Computed values

* third intermediate in the aqueous oxidation of the Si-H bond of Si(NH2)3-H (a cluster model of hydrogen-rich nitride or polysilazane) by H2O2, 3 further explicit waters, etchant at 1 mol/L, multistep oxidation; at this point: adduct: B3LYP-D4/C-PCM d(Si–H) for the bond to the leaving group 1.503 Å
* gaseous SiH(OH)⁻, doublet, anion of: hydrido(hydroxo)silicon: ωB97X-D3(BJ) distance from central Si to ligand H 1.545 Å, interatomic distance d(Si-O) 1.754 Å, H-Si-O bond angle 95 °
* gas-phase oxidative addition Rh(C2H4)2(acac) + SiH4 → RhH(C2H4)2(SiH3)(acac), acac: acetylacetonate: ωB97X-D3(BJ) distance in the product between the formerly bonded Si and H atoms 2.60 Å, residual Si···H Mayer bond order in the product after cleavage of that bond 0.05, Rh-Si distance in the product (new bond) 2.31 Å, Mayer bond order between the newly bonded Rh and Si atoms in the product 0.93, Rh-H distance in the product (new bond) 1.53 Å, Mayer bond order between the newly bonded Rh and H atoms in the product 0.85
* the intermediate in the aqueous cleavage of the Si-H bond of Si(OSiH3)3-H (a cluster model of silicon's native oxide) by F⁻, 3 further explicit waters, etchant at 1 mol/L, associative path; at this point: adduct: B3LYP-D4/C-PCM d(Si–H) for the bond to the leaving group 1.480 Å, new-bond length d(Si–F) 1.781 Å, ∠(new bond, bond to LG) 87 °
* intermediate in the aqueous cleavage of the Si-H bond of SiH(SiH3)2-H (a cluster model of silicon) by HF2⁻, 6 further explicit waters, etchant at 1 mol/L, associative path; at this point: adduct: B3LYP-D4/C-PCM d(Si–H) for the bond to the leaving group 1.497 Å, new-bond length d(Si–F) 1.862 Å, ∠(new bond, bond to LG) 88 °
* intermediate in the aqueous cleavage of the Si-H bond of Si(GeH3)(SiH3)2-H (a cluster model of SiGe) by F⁻, 3 further explicit waters, etchant at 1 mol/L, associative path; at this point: adduct: B3LYP-D4/C-PCM d(Si–H) for the bond to the leaving group 1.488 Å, new-bond length d(Si–F) 1.904 Å, ∠(new bond, bond to LG) 87 °
* second transition state in the aqueous cleavage of the Si-H bond of Si(SiH3)(PH2)(OH)-H (a cluster model of silicon with phosphorus) by OH⁻, 3 further explicit waters, etchant at 1 mol/L, associative path; at this point: Si-H breaks: B3LYP-D4/C-PCM d(Si–H) for the bond to the leaving group 2.198 Å, absolute value of the imaginary frequency 300 cm⁻¹
* first transition state in the aqueous cleavage of the Si-H bond of SiH(SiH3)2-H (a cluster model of silicon) by OH⁻, 2 further explicit waters, etchant at 1 mol/L, associative path; at this point: Si-O forms: B3LYP-D4/C-PCM d(Si–H) for the bond to the leaving group 1.486 Å, absolute value of the imaginary frequency 97 cm⁻¹, forming Si–O bond distance 2.279 Å, angle between the forming bond and the leaving-group bond 78 °
* gaseous SiH2MeCl, name: chloro(methyl)silane: ωB97X-D3(BJ) distance from central Si to ligand H 1.480 Å, interatomic distance d(Si-C) 1.858 Å, interatomic distance d(Si-Cl) 2.062 Å, C-Si-Cl bond angle 109 °, C-Si-H bond angle 112 °, Cl-Si-H bond angle 107 °
* gas-phase oxidative addition MoCp2 + SiH2Cl2 → MoH(SiHCl2)Cp2: ωB97X-D3(BJ) distance in the product between the formerly bonded Si and H atoms 2.33 Å, residual Si···H Mayer bond order in the product after cleavage of that bond 0.08, Mo-Si distance in the product (new bond) 2.44 Å, Mayer bond order between the newly bonded Mo and Si atoms in the product 0.91, Mo-H distance in the product (new bond) 1.68 Å, Mayer bond order between the newly bonded Mo and H atoms in the product 0.76